DFT results

[PBEsol ΔSCF on r2SCAN+rVV10 geometries] clean Mo(110), Cl atom (bonded to 3 Mo of the surface; one of 3 alike) of reacted InCl3 (split into In (on Mo) and 3 × Cl (on Mo)), surface concentration Γ = 0.89 nm⁻² (remark: its lab check passed, but had no case like this; other products may be lower): Cl 2p3/2 core-level binding energy relative to EF (calibrated against one experimental peak) = 199.42 eV
[LDA] wurtzite AlN with Mg on 4.17% of the cation sites and Ta on 2.08% of the cation sites, stress-free, one quasi-random Al45Mg2TaN48 cell: c-axis longitudinal speed of sound under open-circuit conditions = 10.29 km s⁻¹
[r2SCAN+rVV10//rev-vdW-DF2] NH₃ adsorbed on CH₂CHCH₂-precovered Rh(111) with 3.0 CH₂CHCH₂ per nm², supercell area of 1.01 nm² (remark: the same calculation in rev-vdW-DF2 missed its lab check on clean surfaces; the slab's lower magnetic state isn't used): chemisorption or physisorption energy (negative if bound) = -0.94 eV, ΔE_ads relative to the clean surface (positive = weaker adsorption) = 0.32 eV
[r2SCAN+rVV10] wurtzite AlN alloyed with Zn and Hf at 12.5% and 12.5% of the cation sites, respectively, σ = 0, monodomain, single SQS configuration, Al₃₆Zn₆Hf₆N₄₈ (remark: this method missed its lab check): piezoelectric charge constant d33 = 12.1 pm/V, piezoelectric charge constant d31 = -4.6 pm/V, piezoelectric charge constant d15 = -2.8 pm/V, effective thin-film piezoelectric constant d33,f, clamped in plane, along c = 8.03 pm/V
[rev-vdW-DF2] HI adsorbed on Si-terminated tetragonal MoSi2(112) (remark: this method missed its lab check on binding energies; some starts fell apart, so it may be short-lived): adsorption free energy in the harmonic approximation at 200 °C and 10 Pa = 0.72 eV, adsorption free energy in the harmonic approximation at 300 °C and 10 Pa = 0.92 eV, adsorption free energy in the harmonic approximation at 400 °C and 10 Pa = 1.13 eV
[r2SCAN+rVV10] substrate-free film of 4 cation planes cut parallel to (100) from a halite-type MgO crystal (Fm-3m), pristine surface (remark: not checked against measurements; the k-mesh can miss a band edge): bulk-referenced electron affinity (average of the two surfaces) = -0.29 eV
[r2SCAN+rVV10] anatase (TiO₂)_8 containing 1 substitutional Zr at Ti positions, (101) film at -2% biaxial strain, space group Cm, the ideal anatase cell's axes (remark: not checked against measurements; the cell is polar, so this may be a frozen ferroelectric's response; includes local shifts around the defects): ionic polarization calculated from formal charges = 1.8 μC cm⁻²
[CCSD(T)//ωB97X-D3(BJ)] gas-phase dissociation HfCl(OMe)2 → HfCl(OMe) + OCH3 (remark: not checked against measurements; the spin-orbit correction may lower a closed shell slightly too much): bond dissociation energy (BDE) at 0 K = 5.00 eV
[r2SCAN+rVV10//rev-vdW-DF2] Al(CH₃CH(CH₂)CH₃)Cl* → AlCl* + CH₃CH(CH₂)CH₃* on the Al/Ir-terminated IrAl(110) surface (remark: the same calculation in rev-vdW-DF2 missed its lab check): forward activation barrier from the adsorbed reactant = 0.42 eV
[LDA] rutile TiO2 with 2 Sc for Ti and 1 O vacancy in 8 formula units, lowest arrangement found, (110) film clamped to the lattice of RuO2, space group Imm2 (remark: not checked against measurements; for one orientation of the dopants): energy cost of straining the stress-free cell = 49.8 meV per formula unit, average in-plane stress σ_avg (> 0 for tension) = -6.0 GPa, imposed in-plane lattice strain via the basal cell edge (+ = tensile) = -3.60 %, in-plane strain imposed via lattice parameter c (positive = tensile) = 1.79 %
[optB88-vdW//rev-vdW-DF2] ZnF₂/Ru(0001) adsorption system (remark: the same calculation in rev-vdW-DF2 missed its lab check): chemisorption or physisorption energy (negative if bound) = -1.88 eV, formation energy referenced to solid Zn and gas-phase HF and H₂ = -1.57 eV
[r2SCAN+rVV10 on rev-vdW-DF2 geometries] Sr adatom on a free-standing 1H-TaS₂ monolayer with a V_S2 column vacancy (top and bottom S of the same column missing) (remark: this method missed its lab check; noisy, as this method makes the sheet falsely magnetic): transition-state energy for penetration relative to the free atom = -1.04 eV, energy change from an adatom on the pristine sheet to the transition state for crossing the sheet = 3.96 eV
[transition-state theory on rev-vdW-DF2//r2SCAN+rVV10] clean Pt(111), reaction [C4H9S]* + Ru(tmm)(CO)3 → [C4H9S]Ru(tmm)(CO)2* + CO (Ru(tmm)(CO)3 = tricarbonyl(trimethylenemethane)ruthenium) at a full inhibitor layer of butanethiol (bound by BuSH → C4H9S* + ½ H2; 5.4 per nm²), 1.67 nm² supercell, gas pressure 10 Pa (remark: not checked against measurements; from a constrained structure, not a true saddle; the final products' energy is unknown; with estimated vibrations): log10 of net reaction events per site per second at 150 °C, disregarding competing reactions = -61.0, log10 of net reaction events per site per second at 250 °C, disregarding competing reactions = -49.7, log10 of net reaction events per site per second at 350 °C, disregarding competing reactions = -42.0
[ωB97M-V//ωB97X-D3(BJ)] gaseous Zr(NH2)2, name: diamidozirconium (remark: a ground state's spin is unsure; spin-contaminated; not a one-electron transition, so may not be a spectrum's first strong band): Zr(5s) character of the hole left by vertical ionisation = 50 %, Zr(4d) character of the hole left by vertical ionisation = 46 %, RMS radius of the vertically ionized orbital = 1.8 Å
[ωB97M-V/SMD//B3LYP-D4] third transition state in the aqueous cleavage of the Si-O bond of Si(CH2SiH3)(OH)2-OSiH3 (a cluster model of a low-k film or a silane's monolayer) by HF2⁻, 3 further explicit waters, etchant at 1 mol/L, associative path; at this point: Si-O breaks and H transfer: Si-O Wiberg bond order (bond to the leaving group) = 0.18, partial charge on the central Si from IAO population analysis = 1.85 e, net atomic charge of the leaving O from IAO population analysis = -0.90 e
[HISS] an O vacancy near the interface of Al2O3 on Si(001), 5.4 Å into the amorphous Al2O3 from interface 1, the upper (001) face of Si against Al2O3, at a site bonded to 4 Al (remark: one site in one model; not converged with the cell's size; a lower structure may be missing; the same calculation in HSE06 missed its lab check): U_eff (q = +1) = -1.23 eV
[r2SCAN ΔSCF on r2SCAN+rVV10 geometries] (010) β-Ga₂O₃ hydroxylated to 5.8 bridging and 5.8 terminal OH/nm² (remark: its lab check passed, but had no case like this; its calibration, in a metal, may not carry over): Ga 2p3/2 core-level binding energy of an interior atom about 6 Å below the surface (relative to vacuum, calibrated against one experimental peak) = 1122.49 eV
[r2SCAN] amorphous InGaZnO₄, O atom (bonded to 1 In, 2 Ga and 1 Zn; to 1 In and 2 Ga without the defect; 3.91 Å from the defect) at an O vacancy holding one H (charge +1; as H on metal; the missing O was bonded to 1 Ga and 2 Zn; nearest metals Ga at 1.7 Å, Zn at 2.2 Å, Zn at 2.3 Å, Ga at 3.2 Å and Ga at 3.4 Å) (remark: not checked against measurements; a learned potential made the glass; without the cell's charged background, about 0.2 eV higher per unit of positive charge; with the core hole its sign may differ): initial-state O 1s core-level binding energy shift relative to the O average in the defect-free film = 0.26 eV, initial-state O 1s core-level binding energy shift relative to the same atom in the defect-free structure = 0.41 eV
[ωB97M-V/SMD//B3LYP-D4] third transition state in the aqueous cleavage of the Si-O bond of Si(OH)3-OZr(OH)3 (a cluster model of a silicate of Zr) by OH⁻, 3 further explicit waters, etchant at 1 mol/L, associative path; at this point: Si-O breaks: Si-O Wiberg bond order (bond to the leaving group) = 0.23, partial charge on the central Si from IAO population analysis = 1.89 e, net atomic charge of the leaving O from IAO population analysis = -0.87 e
[HISS] diamond cubic Si [Fd-3m], Fe on Si's site, net spin 3 μB at charge +1 and 4 μB at charge 0 (remark: a lower electronic state was found; the spin is unsure; from an extrapolated curve; such barriers missed their lab check, and real ones can be far lower): Eb,p (classical, CC diagram, q = 0 before capture) = 0.02 eV
[DD-r2SCAN] m-HfO₂, defect pair of a missing Hf atom and a missing O atom (v(Hf)–v(O)), lowest-energy structure taken separately for each charge (remark: a doubtful electronic state; not checked against measurements): V_rel (q = -3, EF = VBM) = 9.3 Å³, trace of the relaxation volume tensor for q = -3, EF at the CBM = 5.6 Å³
[DD-r2SCAN] hexagonal GaN, defect pair of B replacing Ga and a missing Ga atom (B(Ga)–v(Ga)), net spin moment: 2 μB for charge +1, 3 μB for charge 0 (remark: the same atoms are lower as another defect; may be a broken-symmetry spin state; the spin is unsure; such barriers missed their lab check, and real ones can be far lower): Eb,p (classical, CC diagram, q = 0 before capture) = 0.09 eV, ΔEb for h⁺ capture (Marcus), initial charge state 0 = 0.15 eV
[LC-ωPBE-D3(BJ)/SMD//B3LYP-D4 with no outer waters and a literature proton hydration energy] aqueous equilibrium [La(NH3)(H2O)7]³⁺ + H2O ⇌ [La(NH3)(OH)(H2O)7]²⁺ + H⁺ (remark: the same calculation in ωB97M-V/SMD missed its lab check; the method's mean absolute error on like measurements is 4.1 log units): pKa value at 25 °C = 14.9
[LDA on rescaled PBEsol geometries] Cu(331) [Fm3̄m, no. 225], unreconstructed (111) vicinal (remark: not checked against measurements): work function φ = 4.81 eV; vs measured: Cu (Fm-3m): work function = 4.7 eV (approximate value, photoelectric)
[r2SCAN] Er-doped polar orthorhombic ZrO₂ (Pca2₁) with Er on 6.25% of cation sites and charge-compensating vacancies on 1.56% of O sites, (111) film with εxx = εyy = -2% in the film plane, one quasirandom Zr₃₀Er₂O₆₃ supercell, monodomain, index 1 for the long axis, index 3 for the polarization direction relative to fluorite (remark: not checked against measurements): piezoelectric tensor element e33 = -1.70 C/m2, piezoelectric tensor element e31 = -0.92 C/m2, piezoelectric tensor element e32 = -1.89 C/m2, piezoelectric tensor element e15 = -0.10 C/m2, piezoelectric tensor element e24 = 0.80 C/m2
[HSEsol] sinoite (Si₂N₂O), Al replacing Si (Al(Si)), lowest-energy structure taken separately for each charge (remark: not checked against measurements): V_rel (q = -1, EF = VBM) = 8.7 Å³, trace of the relaxation volume tensor for q = -1, EF at the CBM = -0.8 Å³, change in formation energy per unit tensile biaxial strain in the (001) plane for charge state -1 with the Fermi level at the valence band maximum = -136 meV/%, first derivative of the defect formation energy with respect to tensile strain, [100] uniaxial stress, q = -1, Fermi level pinned at the top of the valence band = -70 meV/%
[binary-encounter-Bethe (BEB) theory on Hartree-Fock orbitals with an ωB97M-V threshold] gaseous APTES, name: (3-aminopropyl)triethoxysilane (remark: not checked against measurements): electron ionization (EI) cross-section peak energy = 81 eV
[ωB97M-V//ωB97X-D3(BJ)] gaseous Ta(allyl)Cl4, name: (allyl)tetrachlorotantalum: energy change on relaxation and rearrangement of the cation after vertical ionization = -0.96 eV, anion energy change on optimisation from the neutral molecule's geometry = -0.39 eV
[r2SCAN] wurtzite GaN with Mg on 4.17% of the cation sites and O on 4.17% of the anion sites, stress-free, one quasi-random Ga46Mg2N46O2 cell, single domain (remark: the same calculation in r2SCAN+rVV10 missed its lab check): piezoelectric charge constant d33 = 2.7 pm/V, piezoelectric charge constant d31 = -1.4 pm/V, piezoelectric charge constant d15 = -3.1 pm/V, effective thin-film piezoelectric constant d33,f, clamped in plane, along c = 2.03 pm/V
[HSE06 on r2SCAN geometries] amorphous Ga-Zn-O with Ga:Zn = 1:1, Ga atom (neighbours O at 1.82, 1.83, 1.86 and 1.90 Å; nearest metal Ga at 3.10 Å; 4.42 Å from the defect) at an O vacancy holding one H (charge 0; as H on metal; the missing O was bonded to 2 Ga and 1 Zn; nearest metals Ga at 1.6 Å, Ga at 1.9 Å, Zn at 2.5 Å, Zn at 3.0 Å and Zn at 3.3 Å) (remark: not checked against measurements; a learned potential made the glass; this method's Ga and In couplings were 30 to 70% too small in two measured radicals; the isotropic part lacks core polarization; this form is never the stable one in HSE06): Fermi contact term of the ⁶⁹Ga nucleus = 20.5 MHz, ⁶⁹Ga principal hyperfine coupling (smallest in magnitude) = 19.2 MHz, principal value of A(⁶⁹Ga) with the second-largest magnitude = 19.5 MHz, ⁶⁹Ga hyperfine tensor eigenvalue of greatest magnitude = 22.8 MHz
[ωB97X-D3(BJ)] gaseous WOCl4(PMe3)⁺, doublet, in loosely held pieces, cation of: tetrachlorooxo(trimethylphosphine)tungsten: ZPE = 3.357 eV
[PBE0-D3(BJ)] gas-phase reaction Sc(OEt)3 → Sc(OEt)2 + OEt: r(Sc-O), leaving ligand, reactant geometry = 1.873 Å, summed Wiberg-Mayer bond order to the departing ligand = 0.89, relaxed bond force constant k_relaxed for the bond that dissociates = 343 N/m, Bader charge of the leaving ligand in the reactant = -0.70 e, electronic bond dissociation energy without fragment relaxation = 473 kJ/mol